Formula & Theory & Height of Sc above the clean surface's top atoms [Å] & Displacement of Sc from the lattice site [Å] & Distance from Sc to the nearest Cu [Å] & Bader charge of Sc [e] & Largest displacement of a host atom [Å] \\
\hline
Sc in place of one Cu atom 4.1 Å below the Cu(111) surface & rev-vdW-DF2 & -4.06 & 0.08 & 2.59 & 1.37 & 0.16 \\